Simulation summary

Calculations on a Ga dangling bond back-bonded to three As atoms near the Al₂O₃/In₀.₅Ga₀.₅As(110) interface (0.8 Å into the In0.5Ga0.5As from interface 2, the lower (110) face of In0.5Ga0.5As against Al2O3, total charge 0, reaction: Ga-H → bare Ga + H in a nearby bond) with HSE06 + transition-state theory with a kT/h prefactor (remark: one path at one site in one model; the bonds that change differ from those named; not checked against measurements) yield a log10 of the ZPE-corrected forward rate constant in s⁻¹ at 125 °C of -5.9 and a log10 of the ZPE-corrected forward rate constant in s⁻¹ at 400 °C of 2.0.

Calculations on a Si dangling bond back-bonded to three Si atoms near the SiO₂/Si(001) interface (model 3) (0.8 Å into the Si from interface 2, total charge 0, reaction: Si• + HF → Si-F + H) with HSE06 + transition-state theory with a kT/h prefactor (remark: one path at one site in one model; the released atom ends up bonded, not free; not checked against measurements) yield a log10 of the ZPE-corrected forward rate constant in s⁻¹ at 125 °C of 1.3 and a log10 of the ZPE-corrected forward rate constant in s⁻¹ at 400 °C of 6.3.